First-principles data

Crystal & Space group & System & Theory & Curie temperature T$_C$ by total-energy mapping [K] \\
\hline
AlCr$_7$O$_{12}$ & No. 143 & transition: Curie & r²SCAN+U fit to orders, Monte Carlo & 230 \\